Calculated properties

Formula	Space group	Functional	Density [g/cm³]	Energy above competing phases [meV/atom]	Cohesive energy [eV/atom]
Mg₃SbAs	R3̄, no. 148	r2SCAN	3.57	71	2.69